Relaxed structures from a DFT study of Sb on Al's site at the Al core of the 90° Shockley partial in AlSb (F-43m)

They can include metastable forms and reference structures, such as a clean host or a free molecule. Learned potentials proposed many of the starting structures, and made any amorphous part.

The defect in the dipole's cell (Al287Sb289, charge +3, net moment 1 μB), relaxed in r2SCAN:
576
Lattice="21.3824 -21.4636 0.0156 23.9224 21.4636 -0.0279 0 0 17.4789" pbc="T T T"
Al 24.727 -17.415 0.026
Sb 17.067 -14.743 0.011
Sb 24.63 -14.745 0.01
Al 19.592 -13.845 0.014
Al 27.117 -13.813 0.012
Sb 11.958 -11.182 0.021
Sb 19.56 -11.165 0.011
Sb 27.093 -11.154 0.004
Al 22.085 -10.273 0.01
Sb 22.125 -7.596 0.011
Sb 29.622 -7.611 0.002
Al 9.369 -6.701 0.016
Al 17.094 -6.694 0.006
Al 24.65 -6.701 0.007
Al 32.134 -6.75 0.024
Sb 32.193 -4.075 0.023
Sb 9.282 -4.011 0.02
Sb 17.221 -4.014 0.005
Sb 24.78 -4.022 0.006
Al 4.164 -3.135 0.014
Al 19.791 -3.126 0.008
Al 27.307 -3.114 -0.002
Sb 20.138 -0.463 0.018
Al 1.231 0.461 0.008
Al 22.677 0.46 -0.005
Sb 8.316 3.144 -0.006
Sb 23.025 3.122 0.003
Sb 38.586 3.087 0.012
Sb 15.645 3.263 0.002
Al 25.566 4.035 0.001
Al 41.106 4.042 -0.01
Al 18.143 4.089 0.006
Sb 33.326 6.646 0.035
Sb 18.208 6.74 0.011
Sb 25.687 6.71 0.003
Al 20.712 7.618 0.003
Al 28.224 7.592 0.007
Al 35.87 7.57 0.001
Sb 13.22 10.267 -0.011
Sb 20.729 10.283 0.007
Sb 28.264 10.275 0.002
Al 15.727 11.129 0.031
Al 23.233 11.184 -0.003
Al 30.797 11.159 0.015
Sb 30.769 13.849 -0.003
Sb 23.188 13.86 -0.008
Al 18.187 14.674 -0.008
Al 25.697 14.752 -0.011
Sb 25.577 17.431 -0.024
Al 20.546 18.313 -0.019
Sb 3.803 -0.458 0.069
Al 8.667 0.48 0.067
Al 33.302 3.942 0.089
Sb 15.695 13.784 0.076
Al 34.715 -3.279 0.216
Al 15.109 0.675 0.308
Sb 35.248 -0.668 0.736
Al 12.738 0.703 1.378
Sb 37.893 -0.666 1.93
Sb 13.315 -3.89 2.036
Al 13.258 -6.609 2.126
Sb 31.34 -0.503 2.129
Al 26.468 0.464 2.109
Al 42.8 0.479 2.146
Sb 11.957 3.194 2.061
Al 14.404 4.179 2.149
Al 9.476 7.654 2.129
Sb 18.486 -18.321 2.191
Al 20.994 -17.413 2.196
Sb 20.87 -14.743 2.193
Sb 28.372 -14.72 2.177
Al 15.75 -13.889 2.196
Al 23.377 -13.843 2.193
Sb 15.748 -11.185 2.19
Sb 23.342 -11.173 2.19
Sb 30.831 -11.165 2.172
Al 10.693 -10.253 2.209
Al 18.288 -10.279 2.198
Al 25.85 -10.274 2.192
Al 33.353 -10.349 2.186
Sb 33.339 -7.706 2.19
Sb 18.331 -7.59 2.204
Sb 25.882 -7.605 2.189
Sb 10.709 -7.535 2.197
Al 20.875 -6.702 2.197
Al 28.393 -6.719 2.184
Sb 5.483 -4.013 2.202
Sb 21.009 -4.022 2.204
Sb 28.492 -4.044 2.182
Al 38.259 -3.308 2.19
Al 31.003 -3.177 2.202
Al 8.008 -3.088 2.237
Al 15.966 -3.076 2.171
Al 23.556 -3.115 2.188
Sb 23.904 -0.449 2.171
Al 5.086 0.472 2.239
Al 19.012 0.454 2.24
Sb 4.608 3.122 2.181
Sb 19.293 3.12 2.196
Sb 26.835 3.126 2.173
Al 37.18 3.892 2.194
Al 21.81 4.028 2.193
Al 29.415 3.994 2.181
Al 7.06 4.089 2.151
Sb 37.132 6.612 2.178
Sb 21.927 6.701 2.19
Sb 29.504 6.683 2.185
Sb 14.461 6.812 2.189
Al 16.98 7.62 2.196
Al 24.442 7.61 2.188
Al 32.059 7.553 2.229
Sb 16.98 10.271 2.212
Sb 24.482 10.288 2.185
Sb 32.09 10.262 2.199
Al 19.479 11.164 2.192
Al 27.003 11.182 2.184
Sb 19.433 13.83 2.19
Sb 26.975 13.866 2.177
Al 21.924 14.74 2.179
Al 29.497 14.762 2.183
Sb 21.803 17.414 2.165
Al 24.289 18.327 2.161
Sb 23.948 21.001 2.16
Al 35.834 -6.855 2.303
Sb 16.494 -0.446 2.283
Sb 34.534 3.034 2.324
Sb 35.794 -4.206 2.429
Sb 7.696 -0.403 2.376
Al 33.787 0.455 2.659
Sb 12.645 -0.395 3.921
Al 38.905 0.457 4.23
Sb 14.506 -7.523 4.342
Al 12.113 -3.028 4.27
Sb 27.585 -0.457 4.333
Sb 41.497 -0.461 4.268
Al 1.256 0.469 4.349
Al 30.092 0.459 4.258
Sb 15.551 3.134 4.317
Al 41.102 4.032 4.339
Al 10.773 4.158 4.266
Sb 10.732 6.8 4.299
Sb 25.563 17.417 4.347
Al 20.548 18.335 4.343
Sb 22.255 -18.331 4.377
Al 24.745 -17.415 4.376
Sb 17.065 -14.754 4.374
Sb 24.628 -14.751 4.375
Al 19.592 -13.855 4.375
Al 27.123 -13.854 4.373
Sb 11.959 -11.193 4.387
Sb 19.564 -11.177 4.375
Sb 27.079 -11.194 4.373
Al 22.088 -10.282 4.374
Al 29.58 -10.315 4.36
Al 14.484 -10.238 4.365
Sb 29.574 -7.667 4.369
Sb 22.129 -7.607 4.374
Al 32.095 -6.89 4.375
Al 17.071 -6.664 4.386
Al 24.651 -6.706 4.373
Al 9.443 -6.591 4.386
Sb 32.089 -4.256 4.364
Sb 39.486 -4.102 4.403
Sb 17.168 -3.974 4.398
Sb 24.776 -4.031 4.368
Sb 9.463 -3.855 4.384
Al 4.143 -3.145 4.376
Al 19.761 -3.108 4.385
Al 27.298 -3.128 4.363
Sb 3.791 -0.47 4.364
Al 15.205 0.469 4.429
Al 22.705 0.457 4.391
Sb 23.042 3.122 4.372
Sb 30.664 3.091 4.393
Sb 38.562 3.114 4.359
Sb 8.286 3.261 4.353
Al 18.068 4.02 4.372
Al 25.581 4.031 4.361
Sb 33.321 6.635 4.441
Sb 18.173 6.69 4.38
Sb 25.702 6.712 4.365
Al 20.684 7.586 4.372
Al 28.239 7.605 4.365
Al 35.869 7.556 4.372
Al 13.23 7.663 4.371
Sb 13.214 10.304 4.376
Sb 20.715 10.257 4.371
Sb 28.288 10.296 4.364
Al 15.736 11.117 4.405
Al 23.219 11.168 4.37
Al 30.823 11.201 4.374
Sb 15.715 13.762 4.447
Sb 23.179 13.845 4.363
Sb 30.83 13.91 4.36
Al 18.189 14.694 4.385
Al 25.686 14.74 4.359
Sb 20.14 -0.448 4.458
Al 33.288 3.929 4.51
Al 34.509 -3.304 4.607
Al 8.806 0.67 4.614
Sb 34.004 -0.684 5.145
Al 11.262 0.693 5.923
Sb 31.347 -0.673 6.311
Sb 15.768 -11.152 6.545
Sb 30.835 -11.167 6.543
Al 13.254 -6.612 6.544
Sb 13.307 -3.893 6.528
Al 30.955 -3.303 6.538
Sb 37.901 -0.512 6.467
Al 26.451 0.48 6.541
Al 42.772 0.466 6.458
Sb 4.61 3.142 6.544
Sb 11.927 3.216 6.452
Al 14.442 4.069 6.525
Sb 14.445 6.727 6.54
Al 9.486 7.646 6.497
Al 27.002 11.168 6.549
Sb 26.968 13.852 6.542
Al 21.924 14.745 6.546
Al 29.491 14.739 6.54
Sb 21.805 17.424 6.531
Al 24.293 18.335 6.529
Sb 23.957 21.012 6.495
Sb 18.461 -18.331 6.555
Al 20.975 -17.424 6.556
Sb 20.858 -14.752 6.563
Sb 28.375 -14.715 6.567
Al 23.369 -13.855 6.559
Al 15.794 -13.841 6.559
Sb 23.331 -11.184 6.562
Al 10.694 -10.258 6.572
Al 18.306 -10.269 6.557
Al 25.841 -10.293 6.557
Al 33.345 -10.318 6.577
Sb 33.335 -7.672 6.586
Sb 18.347 -7.589 6.553
Sb 25.862 -7.625 6.561
Sb 10.707 -7.541 6.568
Al 28.373 -6.757 6.557
Al 35.842 -6.845 6.641
Al 20.888 -6.703 6.558
Sb 28.441 -4.095 6.557
Sb 5.467 -4.039 6.551
Sb 21.022 -4.028 6.554
Al 38.222 -3.192 6.564
Al 7.989 -3.119 6.551
Al 23.567 -3.12 6.555
Al 15.924 -3.04 6.599
Sb 7.456 -0.469 6.636
Sb 23.925 -0.456 6.565
Al 4.937 0.482 6.554
Al 18.82 0.459 6.617
Sb 19.271 3.111 6.558
Sb 26.817 3.14 6.555
Al 21.801 4.016 6.551
Al 29.38 4.027 6.552
Al 37.277 4.015 6.579
Al 7.075 4.095 6.561
Sb 21.923 6.693 6.555
Sb 29.491 6.708 6.559
Sb 37.191 6.7 6.555
Al 16.957 7.592 6.567
Al 24.442 7.598 6.55
Al 32.041 7.584 6.597
Sb 16.971 10.25 6.587
Sb 24.48 10.277 6.551
Sb 32.083 10.284 6.567
Al 19.476 11.139 6.558
Sb 19.443 13.802 6.555
Sb 35.808 -4.195 6.718
Sb 34.74 3.085 6.699
Sb 16.189 -0.364 6.758
Al 35.471 0.5 7.021
Sb 11.151 -0.46 8.375
Al 11.813 -3.078 8.633
Al 39.15 0.447 8.599
Al 30.352 0.455 8.614
Al 10.761 4.152 8.648
Sb 22.242 -18.334 8.741
Al 24.727 -17.414 8.73
Sb 17.067 -14.743 8.748
Sb 24.632 -14.745 8.744
Al 19.592 -13.845 8.749
Al 27.122 -13.822 8.74
Sb 19.56 -11.165 8.748
Sb 27.095 -11.16 8.744
Al 14.495 -10.267 8.735
Al 22.085 -10.273 8.746
Al 29.603 -10.275 8.728
Sb 14.537 -7.569 8.707
Sb 22.125 -7.596 8.749
Sb 29.622 -7.612 8.742
Al 17.094 -6.694 8.74
Al 24.65 -6.7 8.746
Sb 39.477 -4.129 8.722
Sb 17.223 -4.015 8.731
Sb 24.779 -4.022 8.745
Al 4.171 -3.138 8.742
Al 19.792 -3.125 8.741
Al 27.307 -3.114 8.737
Sb 20.147 -0.463 8.736
Sb 27.758 -0.454 8.662
Sb 41.656 -0.469 8.677
Al 1.234 0.464 8.735
Al 22.683 0.46 8.724
Sb 8.327 3.142 8.715
Sb 23.027 3.123 8.74
Sb 30.696 3.111 8.71
Sb 15.651 3.268 8.741
Al 25.567 4.036 8.739
Al 41.106 4.043 8.726
Al 18.148 4.092 8.748
Sb 25.688 6.711 8.741
Sb 10.723 6.79 8.681
Al 13.235 7.626 8.722
Al 20.714 7.62 8.743
Al 28.225 7.593 8.746
Al 35.869 7.57 8.741
Sb 13.22 10.269 8.729
Sb 20.731 10.285 8.747
Sb 28.264 10.276 8.741
Al 23.235 11.186 8.736
Sb 30.77 13.849 8.735
Sb 23.19 13.862 8.731
Al 18.188 14.675 8.731
Al 25.699 14.754 8.727
Sb 25.581 17.434 8.716
Al 20.547 18.314 8.718
Sb 11.958 -11.182 8.762
Al 9.372 -6.706 8.756
Al 32.134 -6.75 8.764
Sb 32.193 -4.075 8.763
Sb 9.289 -4.016 8.751
Sb 3.812 -0.46 8.775
Al 8.695 0.481 8.784
Sb 38.586 3.087 8.75
Al 33.302 3.942 8.829
Sb 33.326 6.646 8.775
Sb 18.21 6.743 8.751
Al 15.727 11.13 8.771
Al 30.797 11.158 8.754
Sb 15.695 13.786 8.816
Al 34.715 -3.279 8.955
Al 15.124 0.681 9.054
Sb 35.248 -0.668 9.475
Al 12.765 0.698 10.148
Sb 37.894 -0.666 10.668
Sb 13.335 -3.905 10.765
Al 26.467 0.464 10.847
Sb 11.964 3.192 10.791
Al 7.028 4.078 10.83
Sb 18.485 -18.32 10.927
Al 20.991 -17.41 10.928
Sb 20.867 -14.741 10.929
Sb 28.371 -14.727 10.921
Al 15.751 -13.889 10.934
Al 23.373 -13.84 10.924
Sb 15.749 -11.185 10.928
Sb 23.34 -11.17 10.927
Sb 30.828 -11.167 10.911
Al 33.351 -10.35 10.924
Al 18.288 -10.279 10.935
Al 25.85 -10.274 10.928
Sb 33.337 -7.707 10.93
Sb 18.331 -7.589 10.941
Sb 25.881 -7.604 10.928
Sb 10.712 -7.534 10.938
Al 20.875 -6.701 10.935
Al 28.392 -6.719 10.923
Al 13.265 -6.618 10.863
Sb 5.479 -4.011 10.942
Sb 21.008 -4.021 10.94
Sb 28.491 -4.044 10.922
Al 38.259 -3.308 10.929
Al 31.002 -3.177 10.942
Al 15.984 -3.078 10.903
Al 23.555 -3.114 10.926
Sb 31.339 -0.503 10.869
Sb 23.902 -0.447 10.907
Al 42.795 0.479 10.878
Sb 4.572 3.145 10.918
Sb 19.303 3.121 10.934
Sb 26.835 3.127 10.912
Al 37.18 3.892 10.933
Al 21.816 4.03 10.931
Al 29.415 3.995 10.921
Al 14.414 4.178 10.893
Sb 37.133 6.611 10.918
Sb 21.931 6.703 10.929
Sb 29.504 6.684 10.924
Sb 14.464 6.81 10.928
Al 16.982 7.621 10.936
Al 24.445 7.612 10.927
Al 9.476 7.652 10.859
Sb 24.484 10.291 10.924
Sb 32.09 10.263 10.939
Al 19.479 11.164 10.932
Al 27.005 11.183 10.924
Sb 19.433 13.831 10.93
Sb 26.975 13.869 10.917
Al 21.924 14.74 10.918
Al 29.5 14.759 10.921
Sb 21.801 17.414 10.904
Al 24.287 18.327 10.898
Sb 23.942 21.001 10.885
Al 10.694 -10.253 10.951
Al 35.833 -6.856 11.042
Al 8.025 -3.143 10.984
Sb 16.546 -0.455 10.998
Sb 7.571 -0.441 11.034
Al 4.975 0.502 10.986
Al 19.047 0.451 10.964
Al 32.06 7.553 10.969
Sb 16.981 10.272 10.951
Sb 34.535 3.034 11.064
Sb 35.794 -4.206 11.169
Al 33.787 0.455 11.399
Sb 12.777 -0.43 12.663
Al 12.174 -3.035 13.01
Sb 41.497 -0.46 13.006
Al 30.089 0.459 12.998
Al 38.906 0.456 12.969
Al 10.804 4.17 12.981
Sb 10.727 6.81 13.039
Sb 22.239 -18.328 13.117
Al 24.718 -17.394 13.12
Sb 17.065 -14.753 13.113
Sb 24.616 -14.736 13.115
Al 19.592 -13.853 13.114
Al 27.114 -13.852 13.11
Sb 11.961 -11.194 13.127
Sb 19.563 -11.175 13.114
Sb 27.077 -11.192 13.111
Al 22.087 -10.281 13.113
Al 29.578 -10.316 13.1
Al 14.486 -10.241 13.105
Sb 29.573 -7.667 13.108
Sb 22.128 -7.605 13.114
Sb 14.511 -7.528 13.082
Al 32.094 -6.89 13.115
Al 17.075 -6.665 13.126
Al 24.649 -6.703 13.111
Al 9.449 -6.588 13.128
Sb 32.088 -4.257 13.104
Sb 39.485 -4.102 13.142
Sb 17.174 -3.975 13.137
Sb 24.774 -4.029 13.108
Sb 9.494 -3.834 13.132
Al 4.133 -3.153 13.118
Al 19.766 -3.108 13.124
Al 27.296 -3.127 13.103
Sb 3.737 -0.48 13.109
Sb 27.581 -0.456 13.074
Al 1.214 0.47 13.089
Al 22.711 0.457 13.131
Sb 15.563 3.119 13.053
Sb 23.045 3.123 13.112
Sb 30.663 3.09 13.133
Sb 38.563 3.114 13.098
Sb 8.258 3.396 13.108
Al 18.075 4.018 13.11
Al 25.584 4.033 13.1
Al 41.103 4.033 13.079
Sb 18.176 6.688 13.119
Sb 25.705 6.714 13.105
Al 20.686 7.586 13.112
Al 28.241 7.607 13.105
Al 35.87 7.555 13.112
Al 13.235 7.663 13.108
Sb 13.212 10.304 13.116
Sb 20.715 10.256 13.111
Sb 28.29 10.299 13.104
Al 15.736 11.116 13.143
Al 23.219 11.167 13.109
Al 30.826 11.204 13.114
Sb 23.176 13.843 13.103
Sb 30.833 13.917 13.101
Al 18.189 14.693 13.125
Al 25.683 14.736 13.099
Sb 25.554 17.413 13.087
Al 20.547 18.335 13.082
Sb 20.149 -0.447 13.198
Al 15.293 0.44 13.156
Al 33.288 3.928 13.249
Sb 33.321 6.634 13.181
Sb 15.714 13.762 13.187
Al 34.509 -3.304 13.346
Sb 8.894 0.652 13.37
Sb 34.004 -0.684 13.884
Al 11.5 0.68 14.669
Sb 31.346 -0.672 15.05
Sb 37.904 -0.511 15.207
Al 42.764 0.465 15.203
Sb 11.917 3.24 15.187
Al 9.483 7.645 15.244
Sb 23.945 21.011 15.247
Sb 18.458 -18.331 15.297
Al 20.972 -17.423 15.304
Sb 20.855 -14.75 15.305
Sb 28.365 -14.702 15.308
Al 23.363 -13.851 15.308
Al 15.795 -13.842 15.3
Sb 15.769 -11.152 15.287
Sb 23.329 -11.181 15.304
Sb 30.832 -11.168 15.284
Al 10.694 -10.258 15.31
Al 18.306 -10.269 15.299
Al 25.838 -10.29 15.296
Al 33.345 -10.319 15.317
Sb 33.334 -7.673 15.325
Sb 18.347 -7.588 15.296
Sb 25.861 -7.623 15.299
Sb 10.709 -7.539 15.31
Al 28.373 -6.757 15.296
Al 20.888 -6.701 15.299
Al 13.259 -6.621 15.286
Sb 28.44 -4.094 15.296
Sb 5.459 -4.039 15.294
Sb 21.021 -4.026 15.297
Sb 13.324 -3.905 15.278
Al 30.954 -3.303 15.277
Al 38.222 -3.192 15.304
Al 7.988 -3.138 15.287
Al 23.566 -3.119 15.297
Al 15.939 -3.043 15.343
Sb 23.92 -0.455 15.312
Al 4.835 0.498 15.301
Al 26.448 0.48 15.284
Sb 19.276 3.111 15.299
Sb 26.817 3.14 15.296
Sb 4.574 3.157 15.289
Al 21.804 4.016 15.291
Al 29.38 4.027 15.292
Al 37.278 4.015 15.319
Al 14.455 4.065 15.254
Sb 14.444 6.724 15.277
Sb 21.924 6.693 15.295
Sb 29.491 6.708 15.299
Sb 37.192 6.699 15.295
Al 16.958 7.59 15.304
Al 24.443 7.598 15.29
Al 32.042 7.584 15.336
Sb 16.97 10.247 15.326
Sb 24.481 10.277 15.291
Sb 32.084 10.284 15.306
Al 19.474 11.137 15.297
Al 27.002 11.168 15.289
Sb 19.441 13.8 15.294
Sb 26.966 13.852 15.282
Al 21.922 14.743 15.286
Al 29.49 14.737 15.282
Sb 21.801 17.422 15.27
Al 24.287 18.334 15.271
Al 35.842 -6.846 15.38
Sb 7.329 -0.48 15.435
Al 18.839 0.457 15.365
Sb 34.741 3.085 15.438
Al 7.028 4.111 15.366
Sb 35.807 -4.196 15.458
Sb 16.221 -0.371 15.51
Al 35.472 0.5 15.76
Sb 11.125 -0.464 17.061
Al 39.15 0.447 17.341
Al 11.808 -3.083 17.364
Sb 27.758 -0.454 17.402
Sb 41.656 -0.47 17.424
Al 30.353 0.455 17.353
Sb 30.696 3.111 17.45
Al 10.749 4.15 17.403
Sb 10.722 6.788 17.424
Sb 22.242 -18.335 17.488
Al 14.495 -10.267 17.478
Al 29.603 -10.275 17.47
Sb 14.538 -7.569 17.454
Sb 39.477 -4.13 17.462
Al 13.235 7.623 17.462
